r²SCAN+rVV10 gives a surface Mo atom (bonded to 2 O, H and 10 Mo; 1.1 Å below the adsorbate-free surface's top heavy atom) beside reacted SiHMe3 (split into C3H9Si (on O) and H (on Mo)) on Mo(110) slab with a p(2×1) array of O adatoms in threefold-coordinated hollows (½ monolayer) (0.89 nm⁻² coverage) (remark: other products may be lower) a shortest bond length Mo-O of 2.04 Å, a longest bond length Mo-O of 2.06 Å, a bond length Mo-H of 2.06 Å, a shortest bond length Mo-Mo of 2.65 Å and a longest bond length Mo-Mo of 3.20 Å.
r²SCAN+rVV10 gives a Mo atom (bonded to 2 O and 2 Cl, and to 2 O of the surface) of intact adsorbed MoO2Cl2 on clean monoclinic ZrO2(-111) surface (0.75 nm⁻² coverage) (remark: at best metastable, as a reacted form is lower) a shortest bond length Mo-O of 1.67 Å, a longest bond length Mo-O of 1.77 Å, a shortest bond length Mo-Cl of 2.48 Å, a longest bond length Mo-Cl of 2.54 Å, a shortest bond length Mo-O (to the surface) of 1.86 Å and a longest bond length Mo-O (to the surface) of 2.41 Å.